DFT results

1. water attack on Si(OH)3-F with Si–F bond rupture in aqueous media, model with 4 extra explicit waters, reacting associatively in pure water: ωB97M-V/SMD//B3LYP-D4 (remark: this method missed its lab check) Eel(product complex) − Eel(separated reactants) -27.6 kJ mol⁻¹
2. Si–Ge bond cleavage in SiH(OH)2-GeH3 (a cluster model of SiGe) by HF together with H3O⁺ in aqueous solution, reactants plus 3 explicit H2O, preformed etchant complex conc. 1 M, associative mechanism: ωB97M-V/SMD//B3LYP-D4 (remark: this method missed its lab check) Eel(product complex) − Eel(separated reactants) -161.7 kJ mol⁻¹
3. Hf-O bond-breaking step in the wet etch of Hf(OSiH3)2(OH)-OSiH3 (cluster model of Hf silicate) by aqueous H2O2 (O-O bond retained), plus 3 explicit H2O, etchant conc. 1 M, route beginning with attachment of the incoming group to the metal: ωB97M-V/SMD//B3LYP-D4 (remark: this method missed its lab check; includes the metal's uptake of water; the metal may hold too few waters; forms with a further bridge, which can be much lower, were left out) Eel(product complex) − Eel(separated reactants) -98.1 kJ mol⁻¹
4. Hf–O bond cleavage of the Hf(OH)3–OY(OH)2(H2O) cluster (a doped/mixed HfO2 model) by H2O2 in water, O–O bond retained, plus 3 explicit H2O, etchant conc. 1 M, route beginning with attachment of the incoming group to the metal: ωB97M-V/SMD//B3LYP-D4 (remark: this method missed its lab check; includes the metal's uptake of water; the metal may hold too few waters; forms with a further bridge, which can be much lower, were left out) Eel(product complex) − Eel(separated reactants) -151.1 kJ mol⁻¹
5. the aqueous cleavage of the Si-Si bond of SiH(OH)-Si on an edge of a ten-atom cage cut from silicon and capped with H, as on a (100) face (a cluster model of silicon) by NH2O⁻, 3 further explicit waters, etchant at 1 mol/L, associative path: ωB97M-V/SMD//B3LYP-D4 (remark: this method missed its lab check) Eel(product complex) − Eel(separated reactants) -146.9 kJ mol⁻¹
6. GeH2(SiH3)-SiH3 + HO2⁻ reaction in aqueous solution (Ge–Si bond oxidation, SiGe cluster model), with 4 extra water molecules treated explicitly, 1 mol L⁻¹ etchant, oxidation via a multistep mechanism: ωB97M-V/SMD//B3LYP-D4 (remark: this method missed its lab check) Eel(product complex) − Eel(separated reactants) -471.0 kJ mol⁻¹
7. Si-Si scission by HF2⁻(aq) (Si model cluster: Si(SiH3)(OH)2-SiH3), 6 extra explicit H2O, [etchant] = 1 M, associative pathway: ωB97M-V/SMD//B3LYP-D4 (remark: this method missed its lab check) Eel(product complex) − Eel(separated reactants) -161.8 kJ mol⁻¹